orthorhombic CaAu5Zn2 (space group No. 71) | r2SCAN meta-GGA | plasma frequency ω_p: 5.58 eV | rms electron group velocity at E_F: 8.57 ×10⁵ m/s | ρλ: 14.4 ×10⁻¹⁶ Ω m² | min. plasma freq.: 4.57 eV | ħω_p (max): 6.41 eV | product of resistivity and electron mean free path along the most favourable axis: 11.1 ×10⁻¹⁶ Ω m²
orthorhombic Cr5Rh6As (space group No. 71) | r2SCAN meta-GGA | plasma frequency ω_p: 2.55 eV | rms electron group velocity at E_F: 2.36 ×10⁵ m/s | ρλ: 19.3 ×10⁻¹⁶ Ω m² | min. plasma freq.: 1.48 eV | ħω_p (max): 2.99 eV | product of resistivity and electron mean free path along the most favourable axis: 14.5 ×10⁻¹⁶ Ω m²
hexagonal Zr6MoTe2 (space group No. 189) | r2SCAN meta-GGA | plasma frequency ω_p: 2.74 eV | rms electron group velocity at E_F: 2.75 ×10⁵ m/s | ρλ: 20.6 ×10⁻¹⁶ Ω m² | min. plasma freq.: 1.89 eV | ħω_p (max): 3.93 eV | product of resistivity and electron mean free path along the most favourable axis: 10.7 ×10⁻¹⁶ Ω m²
tetragonal LaCuAlSi2 (space group No. 119) | r2SCAN meta-GGA | plasma frequency ω_p: 4.82 eV | rms electron group velocity at E_F: 6.51 ×10⁵ m/s | ρλ: 14.3 ×10⁻¹⁶ Ω m² | min. plasma freq.: 3.78 eV | ħω_p (max): 6.42 eV | product of resistivity and electron mean free path along the most favourable axis: 8.25 ×10⁻¹⁶ Ω m²